Calculated properties

compound	space group	system	lab value	method	remark	result
rhombohedral Y₂SeS	R3m	-	-	DFT (r2SCAN)	-	elongation of the equilibrium crystal habit 1.03; flatness of the equilibrium crystal habit 1; percentage of total facet area from the dominant form in the equilibrium morphology 45 %; area-averaged γ of the equilibrium crystal shape (ECS) 0.91 J/m2; E_form (5 nm NP) -1.984 eV/atom; sphericity (Wulff construction) 0.92
monoclinic HgSn₃SbAs	P2₁/m	-	-	r²SCAN+rVV10	-	modulus of rigidity (G) 21 GPa; Young's modulus (Y) 55 GPa
triclinic Co₈RuGe₈Te₇	P1	-	-	DFT (r2SCAN)	-	maximum local moment m_max 1.32 μ_B; μ0M 0.00 T; energy gain of the FM state over the most stable alternative spin configuration -2 meV per magnetic atom
tetragonal Zr₂H₃	P4₂/mcm	-	-	DFT (r2SCAN)	-	volume per atom 11 Å³ per atom
Sc16MnCu32Ga15	Im-3m	-	-	DFT (r2SCAN)	-	volume per atom 14 Å³ per atom
cubic NbGe	P2₁3	isolated As impurity	-	DFT (r2SCAN)	-	enthalpy of solution of As -0.81 eV; enthalpy of solution of As at saturation -0.07 eV; volume change per As solute atom -0.8 Å3
tetragonal NaLiS	P4/nmm	-	-	r²SCAN+rVV10	-	E_f -1.4 eV/atom
tetragonal MgIn₂GeN₄	I4̄2m	(102) surface plane	-	DFT (r2SCAN)	-	ionisation energy 5.0 eV
triclinic UH₃CPO₅	P1̄	-	-	r²SCAN+rVV10	-	elongation of the equilibrium crystal habit 1.23; flatness of the equilibrium crystal habit 6.06; percentage of total facet area from the dominant form in the equilibrium morphology 74 %; E_form (5 nm NP) -1.881 eV/atom
SbSi15F64	P-43m	-	-	hybrid DFT (HSE06)	-	calculated band gap 2.0 eV
InAl2As3	Cc	Mg on In's site	-	a hydrogen-like model (on r²SCAN+rVV10's band mass)	a hydrogen-like estimate	acceptor charge transition level referenced to the VBM 0.04 eV; min(ET − EV, EC − ET) for the deepest defect level 0.04 eV
hexagonal CsTbS₂	P6₃/mmc	-	-	DFT (r2SCAN)	-	density 5.05 g/cm3; decomposition energy (negative if stable) -146 meV/atom
orthorhombic Cs₂Pd₃S₄	Fmmm	-	-	DFT (r2SCAN)	-	calculated band gap 1.5 eV
2H-molybdenum diselenide	-	(0001) surface plane	-	r²SCAN+rVV10	-	surface energy σ 0.2 J/m2
rhombohedral KScSe₂	R3̄m	-	-	the study of doping limits (r²SCAN, against HSE06's band edges)	-	p-type Fermi-level pinning energy above the valence-band maximum -0.51 eV; upper limit of the Fermi level under n-type doping, measured down from the CBM -0.81 eV
monoclinic Ag₂MgSiSe₂S₂	C2	-	-	DFT (r2SCAN)	-	volume per atom 23 Å³ per atom
Bi2Te3	R-3m	start: HSE06	smallest direct gap 0.18 eV	G0W0@HSE06	-	min. Eg^dir (G0W0, HSE06 start) 0.69 eV; G0W0 offset of the lowest direct gap above the band gap (HSE06 starting point) 0.00 eV
tetragonal Nb₄O₅	P4₂/nmc	point defect V_O[0]	-	DFT (r2SCAN)	-	total magnetic moment change ΔM upon vacancy formation 0.00 μ_B
Pd7InSi2	I4/mmm	-	-	DFT (r2SCAN)	-	volume per atom 16 Å³ per atom
orthorhombic BaAg₂SnS₄	I222	(010) surface plane	-	DFT (r2SCAN)	-	ionisation energy 5.6 eV
Ni2ZrAl	Fm-3m	-	-	DFT (r2SCAN)	-	K0 164 GPa
monoclinic Mn₂NbS₆	C2/m	(201̄) surface plane	-	DFT (r2SCAN)	-	surface energy σ 0.0 J/m2
monoclinic Fe₅Ga₂Si	C2/m	-	-	DFT (r2SCAN)	-	E_f -0.1 eV/atom
perovskite HoGaO₃	-	-	-	DFT (r2SCAN)	4f moments left out	net magnetization 0.0 μ_B/atom